DFT results

CsRb3Ta4O12 (space group #160) by DFT (r2SCAN) → density 7.98 g/cm³, energy above competing phases 74 meV/atom, cohesive energy 6.22 eV/atom
MgCd2P2 (space group #164) by r2SCAN+rVV10 → density 5.08 g/cm³, energy above competing phases 42 meV/atom, cohesive energy 2.62 eV/atom
YTh3C4 (space group #221) by DFT (r2SCAN) → magnetic moment 0.0 μB/atom
Rb2LiSbCl6 (space group P-3m1) by r2SCAN+rVV10 → density 3.09 g/cm³, cohesive energy 3.19 eV/atom
SrB6O10 (space group Cm) by r2SCAN+rVV10 → lowest optical vibration at Γ -48 cm⁻¹, highest vibration at Γ, with the longitudinal shift 1472 cm⁻¹
stannite Cu2CdSiTe4 (space group I-42m) by HSE06 with spin-orbit coupling → calculated band gap 1.1 eV
CaPdGa (space group #62) by DFT (r2SCAN) → shear modulus 18 GPa, Young's modulus 49 GPa
ordered RuGa0.5Al1.5 (space group #99) by r2SCAN+rVV10 → volume 14 Å³/atom
ThCuSi (space group #194) by r2SCAN+rVV10 → magnetic moment 0.2 μB/atom
KZn2As2 (space group #139) by PBEsol with the coupling to phonons → Sommerfeld coefficient γ 4.80 mJ/(mol K²)
Sc2Hf3Ti7N12 (space group P-3m1) by DFT (r2SCAN) → plasmonic quality −ε1/ε2 at 633 nm 2.69, reflectance at 633 nm 81 %, contrast of the reflectance between polarisations at 633 nm 4 points
TcBe3 (space group #221) by DFT (PBE) → volume 10 Å³/atom
Li2BaSn (space group Pmmn) by r2SCAN+rVV10 → volume 28 Å³/atom
SbSBr (antimony sulfobromide) (space group #62) by hybrid DFT (HSE06) → calculated band gap 2.4 eV [experiment: optical gap = 2.22 eV (optical absorption)]
SrTa4O11 (space group #182) by r2SCAN+rVV10 → largest Brillouin figure n⁷p²/ρv 235.2 10⁻⁹ m² s/kg, change of the mean refractive index with pressure -0.35 10⁻³ per GPa, largest acousto-optic figure of merit for longitudinal sound 3.90 10⁻¹⁵ s³/kg
Cs2BiSe6 (space group #148) by r2SCAN+rVV10 → magnetic moment 0.0 μB/atom
Cs2YAcS4 (space group #166) by DFT (r2SCAN) → volume 32 Å³/atom
SrPd3Zn2 (space group P6/mmm), at: L by r2SCAN, harmonic → lowest optical phonon at Γ (negative if imaginary) by r2SCAN 51 cm⁻¹, highest phonon at Γ without the LO shift by r2SCAN 248 cm⁻¹, lowest phonon among the waves that double the cell (negative if imaginary) by r2SCAN 35 cm⁻¹, most imaginary phonon (negative, or 0 if there is none) by r2SCAN 0 cm⁻¹, top of the phonon spectrum by r2SCAN 268 cm⁻¹, mean phonon frequency by r2SCAN 134 cm⁻¹
BaTc4P2 (space group #65) by DFT (r2SCAN) → lowest plasma frequency of any direction 2.68 eV, highest plasma frequency of any direction 4.83 eV, root-mean-square Fermi velocity 3.66 10⁵ m/s, resistivity times mean free path 14.0 10⁻¹⁶ Ω m², resistivity times mean free path, along the best axis 9.1 10⁻¹⁶ Ω m², resistivity times mean free path, along the worst axis 26.0 10⁻¹⁶ Ω m²
KAg2VS4 (space group #121) by hybrid DFT (HSE06) → calculated least direct gap 0.44 eV
TiTaOs2 (space group #225) by phonons alone in PBEsol, at 300 K → mean free path of electrons at 300 K 3.0 nm
Y2PaCH4 (space group R3m) by PBEsol, quasi-harmonic to first order → mean linear thermal expansion at 300 K by PBEsol 6.1 10⁻⁶/K, mean linear thermal expansion from 300 to 1000 K by PBEsol 9.6 10⁻⁶/K, mean Grüneisen parameter at 300 K by PBEsol 1.07
YRh3Zn2 (space group #65) by DFT (r2SCAN) → density 8.91 g/cm³, energy above competing phases 89 meV/atom, cohesive energy 4.42 eV/atom, states at Fermi level 1.04 per eV per atom
AgAsSe2 (space group #9) by r2SCAN+rVV10 → calculated least direct gap 0.46 eV [experiment: AgAsSe2 (rocksalt (B1), Fm-3m): band gap = 0.9 eV]
CaTiOF4 (space group Cc) by at 0 K, r2SCAN → largest clamped Pockels coefficient r 29.58 pm/V, largest clamped n³r 161.3 pm/V, clamped n³r over the permittivity along the field in the best direction 14.82 pm/V
KSnC3Sb (space group #164) by r2SCAN+rVV10 → density 4.25 g/cm³, energy above competing phases 47 meV/atom, cohesive energy 5.22 eV/atom, states at Fermi level 0.21 per eV per atom
Sc2Mo3Sn4 (space group #71) by DFT (r2SCAN) → largest atomic moment 0.11 μB, magnetisation 0.01 T, size of the spin polarisation at Fermi level 0.0 %
LiMgCd (space group #107) by DFT (r2SCAN) → width of the hyperbolic range of photon energy 0.00 eV, chroma C* 6, lightness L* 88, redness a* -1, yellowness b* -6, least plasma energy over polarisations 5.98 eV
GeBrF (space group #62) by r2SCAN+rVV10 → volume 23 Å³/atom
SnAs2O6 (space group P-31m) by DFT (r2SCAN) → electron effective mass 0.35 m_e
Zr4CuP (space group #124) by DFT (r2SCAN) → density 6.75 g/cm³, energy above competing phases 65 meV/atom, cohesive energy 5.63 eV/atom, states at Fermi level 0.81 per eV per atom
BiICl2 (space group #62) by r2SCAN+D3 → volume 35 Å³/atom